Simulation summary

formula; case; functional; remark; segregation energy from the same defect in bulk TiSi2 (negative if bound) [eV]
diffusion of the Si vacancy along the (131) twin boundary in C54 TiSi2; axes labelled shortest to longest as a, b, c; r²SCAN; not checked against measurements; -1.29